Calculated properties

chalcopyrite MgSiAs2 by AFQMC on cohesion (with the RPA's size correction) -> cohesive energy by AFQMC 3.462 eV per atom, share of the cohesive energy that comes from correlation 46 %
Nowotny–Juza LiMgAs by AFQMC on cohesion (with the RPA's size correction) -> cohesive energy by AFQMC 2.62 eV per atom, share of the cohesive energy that comes from correlation 45.5 %
ilmenite CdSnO3 (space group R-3) by AFQMC on cohesion (with the RPA's size correction) -> cohesive energy by AFQMC 4.23 eV per atom, share of the cohesive energy that comes from correlation 47 %
Be1 O2 Zn1 (space group I-42d, No. 122) by AFQMC on cohesion (with the RPA's size correction) -> cohesive energy by AFQMC 4.925 eV per atom, share of the cohesive energy that comes from correlation 31 %
chalcopyrite ZnSiAs2 (space group I-42d) by AFQMC on cohesion (with the RPA's size correction) -> cohesive energy by AFQMC 3.27 eV per atom, share of the cohesive energy that comes from correlation 51.3 %
As2 O6 Pb1 (space group P-31m, No. 162) by AFQMC on cohesion (with the RPA's size correction) -> cohesive energy by AFQMC 4.335 eV per atom, share of the cohesive energy that comes from correlation 58 %
Y2O2Se (space group P-3m1) by AFQMC on cohesion (with the RPA's size correction) -> cohesive energy by AFQMC 6.82 eV per atom, share of the cohesive energy that comes from correlation 28 %
vacancy-ordered double perovskite Cs2SnCl6 (space group Fm-3m) by AFQMC on cohesion (with the RPA's size correction) -> cohesive energy by AFQMC 3.286 eV per atom, share of the cohesive energy that comes from correlation 34 %
Li2 Mg3 Si2 (space group R3m, No. 160) by AFQMC on cohesion (with the RPA's size correction) -> cohesive energy by AFQMC 2.74 eV per atom, share of the cohesive energy that comes from correlation 43 %
Ba1 Li2 Te2 (space group P-3m1, No. 164) by AFQMC on cohesion (with the RPA's size correction) -> cohesive energy by AFQMC 3.53 eV per atom, share of the cohesive energy that comes from correlation 30 %
Cs2 F6 Li1 Tl1 (space group Fm-3m, No. 225) by AFQMC on cohesion (with the RPA's size correction) -> cohesive energy by AFQMC 3.731 eV per atom, share of the cohesive energy that comes from correlation 35 %
Al1 Li1 S4 Sn1 (space group I-4, No. 82) by AFQMC on cohesion (with the RPA's size correction) -> cohesive energy by AFQMC 4.024 eV per atom, share of the cohesive energy that comes from correlation 37 %
Ag1 F2 Na1 (space group R-3m, No. 166) by AFQMC on cohesion (with the RPA's size correction) -> cohesive energy by AFQMC 3.48 eV per atom, share of the cohesive energy that comes from correlation 34 %
Ca1 Li1 P1 (space group P-6m2, No. 187) by AFQMC on cohesion (with the RPA's size correction) -> cohesive energy by AFQMC 3.30 eV per atom, share of the cohesive energy that comes from correlation 39 %
ZnAl2O4 spinel by AFQMC on cohesion (with the RPA's size correction) -> cohesive energy by AFQMC 5.77 eV per atom, share of the cohesive energy that comes from correlation 31 %
BaPb2Cl6 (space group P-31m) by AFQMC on cohesion (with the RPA's size correction) -> cohesive energy by AFQMC 3.684 eV per atom, share of the cohesive energy that comes from correlation 31 %
K2 Na2 P2 Zn1 (space group R-3m, No. 166) by AFQMC on cohesion (with the RPA's size correction) -> cohesive energy by AFQMC 2.19 eV per atom, share of the cohesive energy that comes from correlation 51 %
CsMgAs (space group P4/nmm) by AFQMC on cohesion (with the RPA's size correction) -> cohesive energy by AFQMC 2.58 eV per atom, share of the cohesive energy that comes from correlation 48.6 %
ZrSnO4 (space group P2/c) by AFQMC on cohesion (with the RPA's size correction) -> cohesive energy by AFQMC 6.24 eV per atom, share of the cohesive energy that comes from correlation 37 %
rocksaline MgMoN2 by AFQMC on cohesion (with the RPA's size correction) -> cohesive energy by AFQMC 5.53 eV per atom, share of the cohesive energy that comes from correlation 66 %
wurtzite ZnTe (space group P63mc, No. 186) by AFQMC on cohesion (with the RPA's size correction) -> cohesive energy by AFQMC 2.46 eV per atom, share of the cohesive energy that comes from correlation 45 % [experiment: ZnTe (ZnS type, F-43m): cohesive energy = 109 kcal/mol (atomization enthalpy at 298 K, thermochemical cycle)]
O2 Rb1 Tl1 (space group R-3m, No. 166) by AFQMC on cohesion (with the RPA's size correction) -> cohesive energy by AFQMC 3.34 eV per atom, share of the cohesive energy that comes from correlation 63 %
As4 Be1 Mg1 Si2 (space group I-4, No. 82) by AFQMC on cohesion (with the RPA's size correction) -> cohesive energy by AFQMC 3.61 eV per atom, share of the cohesive energy that comes from correlation 45 %
O3 Sr1 Zn2 (space group Immm, No. 71) by AFQMC on cohesion (with the RPA's size correction) -> cohesive energy by AFQMC 4.23 eV per atom, share of the cohesive energy that comes from correlation 39.9 %